First-principles data

orthorhombic In4PAs3 [Amm2, #38]
functional: GFN1-xTB (tight binding)
energy relative to the Pmm2 order: 0.382 meV/atom